fluorine substituting for oxygen in amorphous InGaZnO$_4$, O site originally coordinated by Ga (1.81 Å), Zn (2.00 Å) and In (2.10 Å) by hybrid DFT (HSE06) (remark: a learned potential made the glass; not checked against measurements; one site in one model) -> Fermi level, counted upwards from the conduction band minimum, at which the ion takes two electrons and parts into a neutral O vacancy and a distant ion (charge +1) 0.35 eV
Cl on O's site in amorphous In-Ga-Zn oxide (In:Ga:Zn = 1:3:2), at an O site originally bonded to Ga at 1.82 Å, Ga at 1.88 Å, Zn at 1.94 Å by HSE06 (relaxed in HSE06) (remark: a learned potential made the glass; not checked against measurements; one site in one model) -> Fermi level, counted upwards from the conduction band minimum, at which the ion takes two electrons and parts into a neutral O vacancy and a distant ion (charge +1) 0.06 eV
F dopant at the O site of amorphous In-Ga-O with cation ratio In:Ga = 1:1, oxygen position formerly bound to three gallium atoms at 1.89, 1.92 and 2.20 Å and one indium atom at 2.16 Å by HISS (remark: a learned potential made the glass; not checked against measurements; one site in one model) -> Fermi level, counted upwards from the conduction band minimum, at which the ion takes two electrons and parts into a neutral O vacancy and a distant ion (charge +1) 0.27 eV